With MACE-MPA-0 (machine-learned potential), we obtain for Ta₃Si₅Ge (space group C2, monoclinic) a bulk modulus of 237 GPa. Calculations on GeHf₂O₆ (space group C2, monoclinic) with MACE-MPA-0 (machine-learned potential) yield a bulk modulus of 58 GPa. With PET-OMAD-S (machine-learned potential), we obtain for Nb3W3C5 (space group Cm) a bulk modulus of 301 GPa. With GGA-PBE, we obtain for BaSrNF (space group R3m) a bulk modulus of 47 GPa. With EAM (force field), we obtain for NiPt₂Fe₃ (space group C2/m, monoclinic) a bulk modulus of 182 GPa. Calculations on InAl₃O₆ (space group R3, rhombohedral) with MACE-MPA-0 (machine-learned potential) yield a bulk modulus of 202 GPa. With PET-MAD-S 1.6 (machine-learned potential), we obtain for YSc₅N₆ (space group C2/m, monoclinic) a bulk modulus of 183 GPa. With SevenNet-l3i5+D3(BJ) (machine-learned potential), we obtain for ZnGeN₂ (space group R3m, rhombohedral) a bulk modulus of 169 GPa. Calculations on Sn₃PbSe₂Te₂ (space group I4/mmm, tetragonal) with SevenNet-l3i5 (machine-learned potential) yield a bulk modulus of 40 GPa. With SevenNet-0 (machine-learned potential), we obtain for MnCo3B4 (space group Pm) a bulk modulus of 294 GPa. With Stillinger-Weber (force field), we obtain for Hg2SSe (space group P3m1) a bulk modulus of 59 GPa. With GGA-PBEsol, we obtain for OsRuB₄ (space group Pmm2, orthorhombic) a bulk modulus of 317 GPa.